Simulation summary

YAlC (yttrium aluminum carbide) [Cmcm, #63]
functional: r²SCAN+rVV10
mean interband ε2 from 800 to 2500 nm: 15

CaLa3Ru [Pmmm]
functional: DFT-r2SCAN
nearest neighbours (La–Ru): 2.82 Å
nearest neighbours (Ca–La): 3.98 Å

RaTiO3 (radium titanium oxide) [Pm-3m, #221]
functional: DFT-r2SCAN
volume: 13.3 Å³ per atom

Ba4YRe2O12 [R-3m]
functional: DFT-r2SCAN
mean Bader charge (Ba): 1.62 e
mean Bader charge (Y): 2.19 e
mean Bader charge (Re): 2.96 e
mean Bader charge (O): -1.22 e

C4H4FN3O [P21/c, #14]
functional: r²SCAN+rVV10
electron density of states mass: 3.8 m_e
effective density of conduction states at 300 K: 1.9e+20 per cm³
distance to the next conduction band: 0.00 eV
hole mass: 3.2 m_e
hole density of states mass: 3.5 m_e
effective density of valence states at 300 K: 1.6e+20 per cm³

La-Rh-Pb compound LaRhPb [P-62m, #189]
functional: DFT-r2SCAN
mean Bader basin volume (La): 22.2 Å³
mean Bader basin volume (Rh): 23.8 Å³
mean Bader basin volume (Pb): 26.0 Å³

La7Rh2Ge2 (lanthanum rhodium germanide) [Imm2, #44]
functional: DFT-r2SCAN
electrons per atom (filled shells, Ge 4s): 1.4
band centre from the Fermi level (filled shells, Ge 4s): -7.95 eV
electrons per atom (filled shells, Ge 4p): 3.0
band centre from the Fermi level (filled shells, Ge 4p): -1.80 eV

CaP6N12H4 [Cmce, #64]
functional: DFT-r2SCAN
shear modulus: 74.5 GPa
Young's modulus: 180 GPa
Poisson ratio: 0.21
density: 2.80 g/cm³
hydrostatic bulk modulus: 102 GPa
universal anisotropy index: 0.22

NaAg2NiF6 [P21/c]
functional: r²SCAN+U
volume: 12.7 Å³ per atom

SrMg2In3 [P63/mmc]
functional: DFT-r2SCAN
width of hyperbolic range: 0.00 eV
mean interband ε2 from 800 to 2500 nm: 67

CH6MnN10 [P21/c, #14]
functional: r²SCAN+rVV10
bulk over shear modulus: 2.72
longitudinal sound speed: 3.99 km/s
transverse sound speed: 1.98 km/s
mean sound speed: 2.22 km/s
Debye temperature: 301 K
minimum lattice thermal conductivity: 0.92 W/(m K)

Cu-Sn compound CuSn4 [I4/mmm, #139]
functional: DFT-r2SCAN
absorption of a small sphere in water (400 to 700 nm): 7.4 μm²/μm³
absorption of a small sphere in water (700 to 1350 nm): 1.4 μm²/μm³

Ce3NdPm2N6 (cerium neodymium promethium nitride) [C2/m, #12]
functional: DFT-r2SCAN
energy of formation: -1.69 eV per atom

Ti-Nb-Bi compound Ti5NbBi2 [P-4m2, #115]
functional: DFT-r2SCAN
states at Fermi level with spin-orbit coupling: 0.56 per eV per atom

SrCaAgGa [F-43m]
functional: DFT-r2SCAN
permittivity at 633 nm (ε1): -0.70
permittivity at 633 nm (ε2): 9.0

SiBCNH3Cl5 [P21/m, #11]
functional: r²SCAN+rVV10 shifted to the HSE06 gap
onset of direct absorption at 1 per μm: 6.49 eV
calculated onset above band gap: 0.21 eV
onset of direct absorption at 10 per μm: 6.49 eV
direct absorption at 589 nm: 0.00 per μm
efficiency of an ideal solar cell 0.5 μm thick by direct absorption: 0.0 %

C2H5O3Re [P21/c, #14]
functional: DFT-HSE06
calculated band gap: 5.05 eV

Sr3InP3 [Pnma]
functional: r²SCAN+rVV10
field gradient Vzz (In): -3.26 ×10²¹ V/m²
field gradient's asymmetry (In): 0.59
quadrupole coupling size (In): 60.9 MHz
highest NQR line (In): 9.87 MHz

Sr3Pd2Ge3 (strontium palladium germanide) [Cmcm, #63]
functional: DFT-r2SCAN
states at the Fermi level: 0.70 per eV per atom

FeAlSi (iron aluminum silicide) [I4mm, #107]
functional: DFT-r2SCAN
remark: metallic, and in good metals electrons carry most of the heat
bulk over shear modulus: 1.57
longitudinal sound speed: 7.73 km/s
transverse sound speed: 4.54 km/s
mean sound speed: 5.03 km/s
Debye temperature: 653 K
minimum lattice thermal conductivity: 1.8 W/(m K)

CuRuTaO6 [P42nm]
functional: DFT-r2SCAN
gap slope with pressure: -24.1 meV/GPa
calculated gap slope with log volume: 4.45 eV
calculated least direct gap slope with log volume: 5.38 eV
log moment slope with log volume: 0.52
hydrostatic bulk modulus: 185 GPa

BaSr2Al [P4mm]
functional: DFT-r2SCAN
elastic constant (C11): 33.0 GPa
elastic constant (C12): 5.3 GPa
elastic constant (C13): 10.0 GPa
elastic constant (C33): 27.4 GPa
elastic constant (C44): 11.8 GPa
elastic constant (C66): 13.0 GPa

BaNiH6 (barium nickel hydride) [R-3m, #166]
functional: DFT-HSE06
calculated least direct gap: 3.48 eV
calculated band gap with spin-orbit coupling: 3.19 eV

La6Ru2N [P21/c], 99Ru Mössbauer spectrum
functional: DFT-r2SCAN
isomer shift against Ru metal (Ru): 0.12 mm/s
quadrupole coupling (Ru): 0.96 mm/s
field gradient Vzz (Ru): 12.4 ×10²¹ V/m²
field gradient's asymmetry (Ru): 0.48

Ba2Ce3Se8 [C2/m]
functional: r²SCAN+rVV10
calculated least direct gap: 1.11 eV

Tl3ErBi2S6 [C2/m]
functional: r²SCAN+rVV10 shifted to the HSE06 gap
refractive index at 589 nm (along b): 3.77
refractive index at 589 nm (at 48° from c): 3.78
refractive index at 589 nm (at 31° from a): 3.81

Sr4BiSbN [Cmcm]
functional: r²SCAN+rVV10
calculated band gap: 0.00 eV

Ag2Ta2(P2O7)3 [P63/m]
functional: r²SCAN shifted to the HSE06 gap
refractive index at 589 nm (across c): 1.74
refractive index at 589 nm (along c): 1.70

C6H8CdN10O4 [C2/c, #15]
functional: r²SCAN+rVV10
electron mass (at 16° from the normal to the bc plane): 15 m_e
electron mass (along b): 31 m_e
electron mass (at 16° from c): 47 m_e

BeSeO4·4H2O [Cmce, #64]
functional: r²SCAN+rVV10
mean Bader basin volume (Be): 1.4 Å³
mean Bader basin volume (H): 1.5 Å³
mean Bader basin volume (Se): 8.6 Å³
mean Bader basin volume (O): 19.0 Å³

ScHf3As4 [I4/mmm]
functional: DFT-r2SCAN
field gradient Vzz (Sc): 0.44 ×10²¹ V/m²
field gradient's asymmetry (Sc): 0.00
quadrupole coupling size (Sc): 2.32 MHz
highest NQR line (Sc): 0.496 MHz

La3Pd3Si (lanthanum palladium silicide) [C2/m, #12]
functional: DFT-r2SCAN
electrons per atom (filled shells, La 5d): 2.1
band centre from the Fermi level (filled shells, La 5d): -2.11 eV
electrons per atom (filled shells, La 4f): 0.2
band centre from the Fermi level (filled shells, La 4f): -1.99 eV
electrons per atom (filled shells, Pd 4d): 9.2
band centre from the Fermi level (filled shells, Pd 4d): -3.45 eV